{"formula": "As vacancy with extra H near the As-terminated GaAs(001)/Al₂O₃ interface", "case": "0.7 Å into the GaAs from interface 1, the upper As-terminated (001) face of GaAs against Al2O3", "xc": "DFT-r2SCAN", "remark": "one site in one model; includes a wider rearrangement of the stack; the defect moves or rebonds away from this site; its depth differs with its charge; not checked against measurements", "binding energy of H (positive for bound) referenced to the H interstitial 7.3 Å deep in GaAs, E_F at midgap of GaAs [eV]": 2.04}